Calculated properties

According to DFT-r2SCAN, Al₂Fe₈Si [C2/m] has a net magnetization of 1.8 μ_B/atom.
At the DFT-r2SCAN level, AgPdO2 [I4122] shows a net magnetization of 0.0 μ_B/atom.
According to DFT-r2SCAN, Fe₄MnTa [F4̄3m] has a net magnetization of 2.0 μ_B/atom.
According to r2SCAN+U, Cu₂Fe₃O₂₄P₆Ti [P1] has a net magnetization of 0.3 μ_B/atom.